Formula & Space group & System & Theory & Volume [Å³ per atom] \\
\hline
N$_4$Sc$_3$Ti & Pm$\bar{3}$m & -0.75% (110) biaxial strain & DFT (PBE) & 10.8 \\